DFT results

Q: What does HSE06 give for an O vacancy with 2 N in place of 2 O beside it near the interface of amorphous HfO2 on amorphous InGaZn4O7 (0.6 Å into the amorphous InGaZn4O7 from interface 1) (remark: one site in one model)?
A: The net spin magnetic moment in charge state -1 is 1 Bohr magnetons and the max. Hirshfeld spin per atom (Ga, q = -1) is 0.34 Bohr magnetons.

Task: estimate the HSE06 result for an O vacancy with added N near the interface of amorphous Al2O3 on amorphous InGaZn4O7 (1.9 Å into the amorphous Al2O3 from interface 1) (remark: one site in one model).
Answer: net spin magnetic moment in charge state +4 1 Bohr magnetons, d_min of the N atom (bond to O, q = +4) 1.301 angstrom, q_IAO(N), charge state +4 0.15 e and max. Hirshfeld spin per atom (N, q = +4) 0.54 Bohr magnetons

Task: estimate the HSE06 result for O vacancy near the amorphous HfO₂/amorphous InGaZnO₄ interface (z = 2.0 Å into a-InGaZnO₄ (z = 0 at interface 2), bonding neighbors: 2 Ga, 1 In, 1 Zn) (remark: one site in one model).
Answer: net spin magnetic moment in charge state 0 0.00 Bohr magnetons and minimum gallium–gallium separation across the vacancy in the 0 charge state 2.49 angstrom

Q: What does HSE06 give for molybdenum on the boron site in freestanding monolayer h-BN (remark: such sites, shapes and spins missed their lab check)?
A: The M_tot (spin only, q = -1) is 4 Bohr magnetons, the minimum Mo–N distance for defect charge -1 is 2.01 angstrom and the Bader charge on Mo (q = -1) is 0.90 e.